First-principles data

Within r2SCAN, Sr$_2$ZnO$_2$Cl$_2$ [I4/mmm] is found to have a harmonic mean of the directional hole effective masses of 0.726 m_0.

ordered Mg$_{0.2}$Cd$_{0.8}$Te [I$\bar{4}$m2] was studied in optB88-vdW, where its harmonic mean of the directional hole effective masses equals 0.198 m_0.

InGeAsS [P3m1] was studied in PBEsol+D3(BJ), where its harmonic mean of the directional hole effective masses equals 0.279 m_0.

CaCdAl$_8$O$_{14}$ [C2] was studied in HSE06 (remark: doubtful), where its harmonic mean of the directional hole effective masses equals 1.549 m_0.

Within LDA, CsLiS [P6$_3$/mmc] (remark: doubtful) is found to have a harmonic mean of the directional hole effective masses of 0.745 m_0.

Within PBEsol, Sr2OIBr [Ima2] (remark: doubtful) is found to have a harmonic mean of the directional hole effective masses of 1.048 m_0.

Within LDA, PbCaF$_4$ [P4/mmm] is found to have a harmonic mean of the directional hole effective masses of 2.228 m_0.

Within r2SCAN, Sr2CaO3 [P-3m1] is found to have a harmonic mean of the directional hole effective masses of 0.884 m_0, a G$_{Hill}$ of 64.88 GPa, a VRH-averaged elastic modulus E of 160.1 GPa, a C$_{11}$ of 181.8 GPa and a C$_{12}$ of 57.40 GPa.

Cu2Ga2S3Se [Cm] was studied in r2SCAN, where its harmonic mean of the directional hole effective masses equals 0.578 m_0.

Within PBEsol, YScIn$_2$N$_4$ [R$\bar{3}$m] is found to have a harmonic mean of the directional hole effective masses of 0.609 m_0, a G$_{Hill}$ of 95.73 GPa, a VRH-averaged elastic modulus E of 244.6 GPa, a C$_{11}$ of 351.3 GPa and a C$_{12}$ of 114.1 GPa.

Within rVV10, In$_2$SnCl$_2$Br$_2$ [C2/m] (remark: doubtful) is found to have a harmonic mean of the directional hole effective masses of 0.703 m_0.

Ba$_2$ZnO$_2$ClBr [I4mm] was studied in r2SCAN, where its harmonic mean of the directional hole effective masses equals 0.764 m_0.

SnBiO$_2$Br [I4mm] was studied in TM, where its harmonic mean of the directional hole effective masses equals 1.173 m_0.

Within r²SCAN+D3(BJ)-ATM, LuCuO$_2$ [P6$_3$/mmc] (remark: doubtful) is found to have a harmonic mean of the directional hole effective masses of 4.618 m_0.

Ba$_2$ScBiO$_6$ [R$\bar{3}$] was studied in WC (remark: doubtful), where its harmonic mean of the directional hole effective masses equals 1.352 m_0.

Al5PAs3Sb [Imm2] was studied in BLYP (remark: doubtful), where its harmonic mean of the directional hole effective masses equals 0.241 m_0.

Within HSE06, Cd$_3$HgZn$_2$Se$_6$ [Cm] is found to have a harmonic mean of the directional hole effective masses of 0.246 m_0 and a Hg$_2$ZnSe$_3$–Cd$_2$ZnSe$_3$ mixing energy (P3m1 endmembers as reference) of 0.971 meV per atom.

Na$_2$GaAlO$_4$ [I$\bar{4}$] was studied in r2SCAN (remark: doubtful), where its harmonic mean of the directional hole effective masses equals 2.928 m_0.

Within r2SCAN, LiCuTe [F$\bar{4}$3m] is found to have a harmonic mean of the directional hole effective masses of 0.300 m_0.

LuH$_2$Se$_2$Cl [P2$_1$/m] was studied in LDA (remark: doubtful: it relaxed to a cell whose proportions differ from the given one's by over 8%), where its harmonic mean of the directional hole effective masses equals 0.528 m_0.

Within SCAN+rVV10, ordered InSe$_{0.25}$S$_{0.75}$ [Cm] (remark: doubtful: the cell isn't fully relaxed) is found to have a harmonic mean of the directional hole effective masses of 0.288 m_0.

potassium dichloroiodate [P6$_3$/mmc] was studied in PBEsol, where its harmonic mean of the directional hole effective masses equals 1.863 m_0, its C$_{11}$ equals 11.04 GPa, its C$_{12}$ equals 6.96 GPa, its C$_{13}$ equals 9.96 GPa and its C$_{33}$ equals 23.99 GPa.

Within HLE17, ScLuO$_3$ [P$\bar{6}$m2] is found to have a harmonic mean of the directional hole effective masses of 1.959 m_0.

Hg$_2$SiGeP$_4$ [I$\bar{4}$] was studied in PBEsol, where its harmonic mean of the directional hole effective masses equals 0.135 m_0, its G$_{Hill}$ equals 40.75 GPa, its VRH-averaged elastic modulus E equals 104.5 GPa, its C$_{11}$ equals 118.1 GPa and its C$_{12}$ equals 60.44 GPa.